Within r2SCAN+rVV10 and r2SCAN, SrCaMgAs2 (Cmc21, orthorhombic) is found to have a maximum thickness-shear-mode (TSM) coupling coefficient k² of 13.2 %, a largest effective e31 of a substrate-clamped film of 1.08 C m⁻² and an energy-harvesting figure of merit FOM_max of 7.2 GPa.
Within r2SCAN+rVV10 and r2SCAN, BiSbTeSe2 (R3m, rhombohedral) is found to have a maximum thickness-shear-mode (TSM) coupling coefficient k² of 1.8 %, a largest effective e31 of a substrate-clamped film of 0.59 C m⁻² and an energy-harvesting figure of merit FOM_max of 0.41 GPa.
Within DFT-r2SCAN, wurtzite ZnSe is found to have a maximum thickness-shear-mode (TSM) coupling coefficient k² of 0.1 %, a largest effective e31 of a substrate-clamped film of 0.06 C m⁻² and an energy-harvesting figure of merit FOM_max of 0 GPa.
Within r2SCAN+rVV10 and r2SCAN, Ga2TeSe2 (Cc, monoclinic) is found to have a maximum thickness-shear-mode (TSM) coupling coefficient k² of 1.4 %, a largest effective e31 of a substrate-clamped film of 0.24 C m⁻² and an energy-harvesting figure of merit FOM_max of 0.48 GPa.
Mg2TaVO6 (R3, rhombohedral) was studied in r2SCAN+U and HSE06, where its maximum thickness-shear-mode (TSM) coupling coefficient k² equals 1.8 %, its largest effective e31 of a substrate-clamped film equals 0.82 C m⁻² and its energy-harvesting figure of merit FOM_max equals 3.5 GPa.
GaAlSeS (P3m1, trigonal) was studied in r2SCAN+rVV10 and r2SCAN, where its maximum thickness-shear-mode (TSM) coupling coefficient k² equals 0.8 %, its largest effective e31 of a substrate-clamped film equals 0.10 C m⁻² and its energy-harvesting figure of merit FOM_max equals 0.2 GPa.
t-Se was studied in r2SCAN+rVV10 and r2SCAN, where its maximum thickness-shear-mode (TSM) coupling coefficient k² equals 38.0 %, its largest effective e31 of a substrate-clamped film equals 0.77 C m⁻² and its energy-harvesting figure of merit FOM_max equals 5.9 GPa.
Within r2SCAN+rVV10 and r2SCAN, MgAl2Te4 (I-42m, tetragonal) is found to have a maximum thickness-shear-mode (TSM) coupling coefficient k² of 0.7 %, a largest effective e31 of a substrate-clamped film of 0.13 C m⁻² and an energy-harvesting figure of merit FOM_max of 0.23 GPa.
BaCrTeO6 (C2, monoclinic) was studied in r2SCAN and HSE06, where its maximum thickness-shear-mode (TSM) coupling coefficient k² equals 11.1 %, its largest effective e31 of a substrate-clamped film equals 0.89 C m⁻² and its energy-harvesting figure of merit FOM_max equals 6.1 GPa.
Ag3Ga3SiSe8 (P-4, tetragonal) was studied in r2SCAN+rVV10 and r2SCAN, where its maximum thickness-shear-mode (TSM) coupling coefficient k² equals 3.5 %, its largest effective e31 of a substrate-clamped film equals 0.28 C m⁻² and its energy-harvesting figure of merit FOM_max equals 0.91 GPa.
CH3LiO3 (Pna21) was studied in r2SCAN+rVV10 and r2SCAN, where its maximum thickness-shear-mode (TSM) coupling coefficient k² equals 3.7 %, its largest effective e31 of a substrate-clamped film equals 0.18 C m⁻² and its energy-harvesting figure of merit FOM_max equals 0.91 GPa.
Within DFT-r2SCAN, MgZn2O3 (Cc, monoclinic) is found to have a maximum thickness-shear-mode (TSM) coupling coefficient k² of 11.8 %, a largest effective e31 of a substrate-clamped film of 0.84 C m⁻² and an energy-harvesting figure of merit FOM_max of 9.9 GPa.
Within r2SCAN+U and HSE06, MgNiFe4O8 (R3m, rhombohedral) is found to have a maximum thickness-shear-mode (TSM) coupling coefficient k² of 0.7 %, a largest effective e31 of a substrate-clamped film of 0.32 C m⁻² and an energy-harvesting figure of merit FOM_max of 0.79 GPa.
Within r2SCAN+rVV10 and r2SCAN, GaSiAsSe (P3m1, trigonal) is found to have a maximum thickness-shear-mode (TSM) coupling coefficient k² of 0.2 %, a largest effective e31 of a substrate-clamped film of 0.07 C m⁻² and an energy-harvesting figure of merit FOM_max of 0.09 GPa.
SrBiO2(NO3) (Cm) was studied in DFT-r2SCAN, where its maximum thickness-shear-mode (TSM) coupling coefficient k² equals 0.7 %, its largest effective e31 of a substrate-clamped film equals 0.15 C m⁻² and its energy-harvesting figure of merit FOM_max equals 0.19 GPa.
Cu3NbTe3S (R3m, rhombohedral) was studied in r2SCAN+rVV10 and r2SCAN, where its maximum thickness-shear-mode (TSM) coupling coefficient k² equals 0.7 %, its largest effective e31 of a substrate-clamped film equals 0.16 C m⁻² and its energy-harvesting figure of merit FOM_max equals 0.31 GPa.
Within DFT-r2SCAN, benitoite-type BaTiGe3O9 is found to have a maximum thickness-shear-mode (TSM) coupling coefficient k² of 0.2 %, a largest effective e31 of a substrate-clamped film of 0.15 C m⁻² and an energy-harvesting figure of merit FOM_max of 0.21 GPa.
Cd2Ge2As3P (C2, monoclinic) was studied in r2SCAN+rVV10 and r2SCAN, where its maximum thickness-shear-mode (TSM) coupling coefficient k² equals 0.2 %, its largest effective e31 of a substrate-clamped film equals 0.16 C m⁻² and its energy-harvesting figure of merit FOM_max equals 0.2 GPa.
Within DFT-r2SCAN, ordered Ba0.5Sr1.5Si (Pmc21, orthorhombic) is found to have a maximum thickness-shear-mode (TSM) coupling coefficient k² of 1.0 %, a largest effective e31 of a substrate-clamped film of 0.30 C m⁻² and an energy-harvesting figure of merit FOM_max of 0.34 GPa.
Within DFT-r2SCAN, half-Heusler TiIrSb is found to have a maximum thickness-shear-mode (TSM) coupling coefficient k² of 5.4 %, a largest effective e31 of a substrate-clamped film of 1.11 C m⁻² and an energy-harvesting figure of merit FOM_max of 5.6 GPa.
Within r2SCAN+rVV10 and r2SCAN, CdZnSe2 (Cm) is found to have a maximum thickness-shear-mode (TSM) coupling coefficient k² of 1.1 %, a largest effective e31 of a substrate-clamped film of 0.18 C m⁻² and an energy-harvesting figure of merit FOM_max of 0.4 GPa.
Within r2SCAN+rVV10 and r2SCAN, TmAgTe2 (P-421m, tetragonal) is found to have a maximum thickness-shear-mode (TSM) coupling coefficient k² of 1.9 %, a largest effective e31 of a substrate-clamped film of 0.54 C m⁻² and an energy-harvesting figure of merit FOM_max of 2.0 GPa.
Zr2TiNi4Sb4 (I-42m, tetragonal) was studied in DFT-r2SCAN, where its maximum thickness-shear-mode (TSM) coupling coefficient k² equals 0.1 %, its largest effective e31 of a substrate-clamped film equals 0.16 C m⁻² and its energy-harvesting figure of merit FOM_max equals 0.12 GPa.
Al9CrO12(BO3)2 (P1, triclinic) was studied in r2SCAN+U and HSE06, where its maximum thickness-shear-mode (TSM) coupling coefficient k² equals 0.4 %, its largest effective e31 of a substrate-clamped film equals 0.18 C m⁻² and its energy-harvesting figure of merit FOM_max equals 0.51 GPa.
Within DFT-r2SCAN, Na5Tb4Si4O16F (I-4, tetragonal) is found to have a maximum thickness-shear-mode (TSM) coupling coefficient k² of 0.6 %, a largest effective e31 of a substrate-clamped film of 0.33 C m⁻² and an energy-harvesting figure of merit FOM_max of 0.92 GPa.
LiSrPO4 (P61, hexagonal) was studied in DFT-r2SCAN, where its maximum thickness-shear-mode (TSM) coupling coefficient k² equals 0.3 %, its largest effective e31 of a substrate-clamped film equals 0.20 C m⁻² and its energy-harvesting figure of merit FOM_max equals 0.58 GPa.
Sr2GeS4 (Ama2, orthorhombic) was studied in r2SCAN+rVV10 and r2SCAN, where its maximum thickness-shear-mode (TSM) coupling coefficient k² equals 16.5 %, its largest effective e31 of a substrate-clamped film equals 0.84 C m⁻² and its energy-harvesting figure of merit FOM_max equals 7.3 GPa.
AuSiAs (C2) was studied in DFT-r2SCAN, where its maximum thickness-shear-mode (TSM) coupling coefficient k² equals 1.1 %, its largest effective e31 of a substrate-clamped film equals 0.44 C m⁻² and its energy-harvesting figure of merit FOM_max equals 0.88 GPa.
ScNb3(PO4)6 (R3, rhombohedral) was studied in DFT-r2SCAN, where its maximum thickness-shear-mode (TSM) coupling coefficient k² equals 0.1 %, its largest effective e31 of a substrate-clamped film equals 0.12 C m⁻² and its energy-harvesting figure of merit FOM_max equals 0.15 GPa.
chalcopyrite In0.5Ga0.5As was studied in r2SCAN+rVV10 and r2SCAN, where its maximum thickness-shear-mode (TSM) coupling coefficient k² equals 0.2 %, its largest effective e31 of a substrate-clamped film equals 0.13 C m⁻² and its energy-harvesting figure of merit FOM_max equals 0.1 GPa.
Within r2SCAN+U and HSE06, KCoPO4·H2O (Pc, monoclinic) is found to have a maximum thickness-shear-mode (TSM) coupling coefficient k² of 2.6 %, a largest effective e31 of a substrate-clamped film of 0.34 C m⁻² and an energy-harvesting figure of merit FOM_max of 1.8 GPa.
Within r2SCAN+rVV10 and r2SCAN, ZrTe5 (Cm, monoclinic) is found to have a maximum thickness-shear-mode (TSM) coupling coefficient k² of 17.2 %, a largest effective e31 of a substrate-clamped film of 2.42 C m⁻² and an energy-harvesting figure of merit FOM_max of 5.7 GPa.